Cu(CH3C(O)CHC(CH2)O) adsorbed on Al-terminated θ-CuAl2(001) by rev-vdW-DF2 → shortest bond from adsorbate Cu to surface Cu 2.39 Å, shortest bond from adsorbate Cu to surface Al 2.42 Å, shortest bond from adsorbate C to surface Al 2.15 Å, shortest bond from adsorbate O to surface Al 1.85 Å, longest C-C bond length within the adsorbate 1.49 Å, longest C-O bond length within the adsorbate 1.33 Å
Cu(hfac)(vtms) adsorbed on Cu(111), hfac: hexafluoroacetylacetonate, vtms: vinyltrimethylsilane, SiC5H12 by rev-vdW-DF2 → shortest bond from adsorbate Cu to surface Cu 2.50 Å, longest Cu-C bond length within the adsorbate 2.15 Å, longest C-C bond length within the adsorbate 1.55 Å, longest C-Si bond length within the adsorbate 1.90 Å, longest Cu-O bond length within the adsorbate 2.22 Å, longest O-C bond length within the adsorbate 1.27 Å